At the phonons alone in r2SCAN, at 300 K level, the magnesium hafnium nitride MgHf₄N₅ [#87] shows an electronic mean free path ℓ at T = 300 K calculated with r²SCAN of 7.6 nm.

At the r2SCAN+rVV10 level, ordered Mg₀.₂Hg₀.₈S [#119] shows a calculated band gap of 0.37 eV.

At the DFT (LDA) level, shandite Rh₃Sn₂S₂ shows a bulk elastic modulus of 134 GPa.

According to Boltzmann equation in the hybrid HSE06, Bi2CuFeO6 [R3] has a ratio of coherences' conductivity κC to total lattice thermal conductivity at 300 K (Boltzmann equation, HSE06) of 16.02 % and a mean relative phonon linewidth at 300 K (HSE06) of 4.5 %.